At the r2SCAN level, an H atom (of a hydroxyl; nearest O at 1.005 and 2.85 Å; its O has Ga at 1.89 Å (which has 4 O), Zn at 2.14 Å (5 O), In at 2.27 Å (5 O); H at 1.286 Å) at two interstitial H from a split H2 (charge 0; as one H on metal and a hydroxyl; the metals nearest to either H are Zn at 1.7 Å, Zn at 1.8 Å, Ga at 2.3 Å, Zn at 2.5 Å and In at 2.7 Å) in amorphous In-Ga-Zn-O (In:Ga:Zn = 1:3:6) (remark: such values missed their lab check, which had only other elements; a learned potential made the glass) shows an electric quadrupole coupling constant C_Q of the ²H nucleus of 0.196 MHz and an EFG asymmetry parameter η of 0.06.

According to r2SCAN, an H atom (neighbours Ga at 1.62 Å (which has 3 O), In at 2.19 Å (5 O); nearest O at 2.57 and 2.75 Å) at an O vacancy holding one H (charge +1; as H on metal; the missing O was bonded to 1 In and 2 Ga; nearest metals Ga at 1.9 Å, Ga at 2.1 Å, In at 2.2 Å, Ga at 3.6 Å and Ga at 3.6 Å) in amorphous In-Ga mixed oxide with a molar In-to-Ga ratio of 1:5 (remark: such values missed their lab check, which had only other elements; a learned potential made the glass) has an electric quadrupole coupling constant C_Q of the ²H nucleus of 0.067 MHz and an EFG asymmetry parameter η of 0.24.

According to HSE06 on r²SCAN geometries, an H atom (neighbours Zn at 1.70 Å (which has 3 O), Ga at 1.80 Å (3 O); nearest O at 2.45 and 2.62 Å) at an O vacancy holding one H (charge -1; as H on metal; the missing O was bonded to 2 Ga and 1 Zn; nearest metals Ga at 1.3 Å, Ga at 1.7 Å, Zn at 2.1 Å, Ga at 3.0 Å and Ga at 3.5 Å) in amorphous In-Ga-Zn oxide (In:Ga:Zn = 1:4:1) (remark: such values missed their lab check, which had only other elements; a learned potential made the glass; metals trap two of the electrons, and in HSE06 such forms are almost never as stable as charge +1) has an electric quadrupole coupling constant C_Q of the ²H nucleus of 0.050 MHz and an EFG asymmetry parameter η of 0.57.

At the HSE06 on r²SCAN geometries level, an H atom (of a hydroxyl; nearest O at 1.035 and 1.44 Å; its O has Ga at 1.89 Å (which has 4 O), Ga at 2.00 Å (4 O)) at an O vacancy holding two H (charge +2; as one H on metal and a hydroxyl; the missing O was bonded to 3 Ga; nearest metals Ga at 1.8 Å, Ga at 1.8 Å, Ga at 2.3 Å, Ga at 2.9 Å and Ga at 3.3 Å) in amorphous-phase Ga2O3 (remark: such values missed their lab check, which had only other elements; a learned potential made the glass) shows an electric quadrupole coupling constant C_Q of the ²H nucleus of 0.126 MHz and an EFG asymmetry parameter η of 0.17.

According to HSE06 on r²SCAN geometries, an H atom (of a hydroxyl; nearest O at 0.977 and 2.32 Å; its O has In at 2.32 Å (which has 6 O), In at 2.32 Å (5 O), In at 2.38 Å (5 O)) at an O vacancy holding two H (charge +2; as one H on metal and a hydroxyl; the missing O was bonded to 4 In; nearest metals In at 2.1 Å, In at 2.1 Å, In at 2.4 Å, In at 2.6 Å and In at 3.5 Å) in amorphous-phase In2O3 (remark: such values missed their lab check, which had only other elements; a learned potential made the glass) has an electric quadrupole coupling constant C_Q of the ²H nucleus of 0.270 MHz and an EFG asymmetry parameter η of 0.05.

At the HSE06 on r²SCAN geometries level, an H atom (neighbours Zn at 1.64 Å (which has 3 O), Zn at 1.64 Å (3 O); nearest O at 2.59 and 2.67 Å) at interstitial H (charge -1; as H on metal; nearest metals Zn at 1.6 Å, Zn at 1.6 Å, Ga at 2.7 Å, Ga at 3.0 Å and Ga at 3.4 Å) in amorphous Ga-Zn mixed oxide with a molar Ga-to-Zn ratio of 1:1 (remark: such values missed their lab check, which had only other elements; a learned potential made the glass; usually not the lowest form at this charge; includes a lasting rearrangement of the glass) shows an electric quadrupole coupling constant C_Q of the ²H nucleus of 0.094 MHz and an EFG asymmetry parameter η of 0.18.

According to LAK on r²SCAN geometries, an H atom (neighbours Zn at 1.70 Å (which has 3 O), In at 1.89 Å (5 O); nearest O at 2.48 and 2.53 Å) at interstitial H (charge -1; as H on metal; nearest metals Zn at 1.7 Å, In at 1.9 Å, Zn at 2.5 Å, Ga at 2.9 Å and In at 3.2 Å) in amorphous In-Ga-Zn-O (In:Ga:Zn = 5:1:3) (remark: such values missed their lab check, which had only other elements; a learned potential made the glass; usually not the lowest form at this charge) has an electric quadrupole coupling constant C_Q of the ²H nucleus of 0.043 MHz and an EFG asymmetry parameter η of 0.58.

At the HSE06 on r²SCAN geometries level, an H atom (neighbours Zn at 1.69 Å (which has 4 O), Ga at 1.88 Å (4 O); nearest O at 2.47 and 2.49 Å) at interstitial H (charge -1; as H on metal; nearest metals Zn at 1.7 Å, Ga at 1.9 Å, Zn at 2.4 Å, Ga at 2.5 Å and In at 3.4 Å) in amorphous In-Ga-Zn-O (In:Ga:Zn = 1:2:1) (remark: such values missed their lab check, which had only other elements; a learned potential made the glass; usually not the lowest form at this charge) shows an electric quadrupole coupling constant C_Q of the ²H nucleus of -0.040 MHz and an EFG asymmetry parameter η of 0.89.